First-principles data

Q: What does r2SCAN+rVV10 give for antipolar o-Hf0.5Zr0.5O2 (Pbca) with 18.8% Cr cation substitution compensated by 4.69% vacancies on the O sublattice (stress-free, one quasi-random Hf13Zr13Cr6O61 cell)?
A: The Q_Bader(Cr), mean is 1.86 e, the Q_Bader(Hf), mean is 2.72 e, the Q_Bader(Zr), mean is 2.68 e and the Q_Bader(O), mean is -1.33 e.